Calculated properties

* Y₂Sc₃Sb₂ (space group C2/m): r2SCAN+rVV10 volume dependence of the magnetic moment, ∂ln m/∂ln V 1.14, incompressibility K 69.2 GPa